DFT results

When LaAuCuGaSn (space group Pma2, #28) (m/n superlattice, m = 2, n = 2) is calculated with PBEsol, the mean separation ⟨d⟩ between tin and its 4 closest neighbors is 2.660 Å.
We ran HSE06 on SnPbSb2O4ICl (space group Amm2, #38) (m/n superlattice, m = 1, n = 1) and found that its mean separation ⟨d⟩ between tin and its 4 closest neighbors is 2.350 Å.